Calculated properties

crystal	symmetry	system	theory	result
NbTiSi2	Amm2	-	rev-vdW-DF2	volume 15.1 Å³/atom
RbKSeS	No. 156	-	HLE17	conduction-band effective mass 0.53 m_e
BeCd2Te3	No. 36	-	DFT (PBEsol)	formation energy -0.36 eV atom⁻¹
Ta2CTe2	No. 166	-	vdW-DF3-opt2	density of states within about 0.2 eV of the Fermi energy 0.250 states/eV per atom
KGaGeSe3S	No. 1	-	PBEsol+D3(BJ)	mixing energy relative to KGaGeS4 and KGaGeSe4 in the I-4 structure 1.050 meV/atom
RbAlBr6	P1	-	DFT (r2SCAN)	unit cell dimension a 6.398 Å; b 6.846 Å; lattice parameter c 7.439 Å; calculated density 3.116 g/cm³; mean nearest-neighbour distance 2.491 Å; average nearest-neighbor distance for bromine atoms 2.348 Å
AuC2N3	Cmcm	+2.4% biaxial strain in the (001) plane	HSE06+D3	calculated band-gap energy 3.80 eV
Zr3Mo	Immm	-	DFT (PBEsol)	frequency of the lowest Γ-point optical mode (negative values denote imaginary frequencies) -51.75 cm-1
RuZn2	P4/mmm	-	DFT (PBEsol)	elastic constant C44 70.21 GPa; orientationally averaged unscreened plasma frequency 5.367 eV; ħω_p,ab 5.541 eV; ħω_p,c 5.002 eV; direction-averaged resistivity scaling figure of merit (ρ_0λ) 10.66 10⁻¹⁶ Ω m²; bulk resistivity × MFP, basal plane 10.10 10⁻¹⁶ Ω m²
CdZn4Te5	No. 156	(0001)-plane biaxial strain: -1%	hybrid DFT (HSE06)	calculated band-gap energy 1.83 eV
Mg2TiCu	No. 139	-	DFT (PBEsol)	volume 17.2 Å³/atom
Ca3Nb2O8	No. 12	-	HISS+SOC	calculated direct band gap 6.756 eV